Simulation summary

[r2SCAN] Si4 Ti1 W1 in P6_422: cell volume per atom = 13.6 Å3/atom